Calculated properties

r²SCAN+rVV10 run on bare (0001)-oriented ruthenium surface, surface Ru atom (bonded to 9 Ru, and to C and Mo of the adsorbate; level with the adsorbate-free surface's top heavy atom) beside intact adsorbed Mo(C6H6)2, adsorption density 0.99 nm⁻² (remark: partly dissociated, with a bond stretched by over 18%; at best metastable, as a reacted form is lower) finished: shortest Ru–Ru bond length = 2.60 angstrom, longest Ru–Ru bond = 2.76 angstrom, interatomic distance of the Ru-C bond (substrate to adsorbate) = 2.49 angstrom, interatomic distance of the Ru-Mo bond (substrate to adsorbate) = 3.12 angstrom